[PBEsol+U+V (U and V by linear response)] hexagonal perovskite barium nickelate, element: Ni: PBEsol+U+V band gap = 2.06 eV